Within r²SCAN+rVV10, non-crystalline 37.9Nb2O5-33.1TiO2-29HfO2 (mol%) (remark: a learned potential made the glass) is found to have a volumetric mass density of 5.392 g/cm³, a Young's modulus of 97.560 GPa, an avg. CN of cations of 5.890, a mean bond distance of 1.999 Å and an energy of formation ΔEf of -3.119 eV/atom.
non-crystalline 37La2O3-63HfO2 (mol%) was studied in r²SCAN+rVV10 (remark: a learned potential made the glass), where its density d equals 7.44 g/cm³.
non-crystalline 75.8SiO2-16.8Al2O3-7.5B2O3 (mol%) was studied in r²SCAN+rVV10 (remark: a learned potential made the glass), where its density d equals 2.29 g/cm³.
non-crystalline As10Ge8Se82 was studied in r²SCAN+rVV10 (remark: a learned potential made the glass), where its volumetric mass density equals 4.229 g/cm³, its Young's modulus equals 12.230 GPa, its ⟨CN⟩ equals 2.260, its mean bond distance equals 2.384 Å and its energy of formation ΔEf equals -0.012 eV/atom.